Calculated properties

ordered Ta₀.₂₅Nb₀.₇₅O₂F (No. 25) by PBEsol -> energy of mixing from TaO2F and NbO2F in the Imma structure -0.891 meV/atom